Q: What does ωB97M(2) with measured sublimation enthalpies give for the reaction MoHCp(CO)3(g) + 5 O2(g) → Mo(s) + 5 CO2(g) + 3 CO(g) + 3 H2(g) (remark: the same calculation in ωB97M-V missed its lab check)?
A: The reaction enthalpy at 298 K is -19.68 eV.

Task: estimate the CCSD(T) with measured sublimation enthalpies result for the reaction Rh(acac)(CO)2(g) + 27/4 O2(g) → Rh(s) + 7 CO2(g) + 7/2 H2O(g) (acac: acetylacetonate).
Answer: reaction enthalpy at 298 K -30.80 eV

Task: estimate the CCSD(T) with measured sublimation enthalpies result for the reaction RuCp2(g) + 5 N2H4(g) → Ru(s) + 10 HCN(g) + 10 H2(g).
Answer: reaction enthalpy at 298 K 6.24 eV

Q: What does ωB97M-V with measured sublimation enthalpies give for the reaction Ir(cod)Cp(g) + 1/4 CH3OH(g) → Ir(s) + cod(g) + CpH(g) + 1/4 CO(g) (cod: 1,5-cyclooctadiene) (remark: this method missed its lab check)?
A: The reaction enthalpy at 298 K is 0.38 eV.